Computed values

r²SCAN run on monoclinic ZnHfS2O in Cc, No. 9 finished: average volume per atom = 17.4 Å3/atom
GGA-PBEsol run on cubic MnIn12 in Im-3, No. 204 finished: softest optical mode frequency at q = 0 (negative if unstable) = 45.19 cm⁻¹
rVV10 run on triclinic CdHg5S4Se2 in P1, No. 1 finished: density = 7.570 g/cm³, average nearest-neighbor distance = 2.470 Å, a-axis lattice constant = 4.202 Å, unit-cell edge length b = 7.483 Å, c-axis lattice parameter = 10.48 Å, mean nearest-neighbour (NN) distance of mercury for a coordination number of 2 = 2.486 Å
PET-OMat-S+D3(BJ) (machine-learned potential) run on Li2CdGeSe2Te2 in Fmm2, +1% biaxial strain in the (010) plane (remark: without LO-TO splitting) finished: highest phonon wavenumber at q = 0 (without LO–TO splitting) = 400 cm⁻¹
r²SCAN run on tetragonal Ti5V3 in P4/mmm, No. 123 finished: ΔH_f = 0.13 eV atom⁻¹
HSE run on cubic PdPt3Al8 in Pm-3m, No. 221 (remark: doubtful: it includes the strain energy of another functional's geometry) finished: E_mix (ref. PdAl2 and PtAl2, both Fm-3m) = 0.317 meV/atom
LDA run on trigonal HfRePtSe6 in P3m1, No. 156 finished: electronic DOS in a window of about ±0.2 eV centered on the Fermi energy = 0.491 states/eV per atom, spin polarisation in the vicinity of the Fermi level = 28.17 %, largest local magnetic moment (spin contribution) = 0.601 μB
PET-OMAD-S (machine-learned potential) run on rhombohedral Ba2IrCu in R3m, No. 160, under 2 GPa finished: softest optical mode frequency at q = 0 (negative if unstable) = 67.19 cm⁻¹